Compound	Space group	Theory	Directionally averaged lattice thermal conductivity κ_L at 300 K from the r2SCAN phonon BTE [W/mK]	Lowest directional κ_L at 300 K (r2SCAN, phonon BTE) [W/mK]	Anisotropy factor κ_lat(max)/κ_lat(min) at T = 300 K from the BTE with the r2SCAN meta-GGA	Mean phonon Γ/ω at 300 K (r2SCAN BTE) [%]	Wigner coherence term as a fraction of the total lattice thermal conductivity at 300 K (r2SCAN, Boltzmann transport) [%]
AlSiP	R3m, #160	Boltzmann equation in r²SCAN	82.89	68.78	1.31	0.30	0.12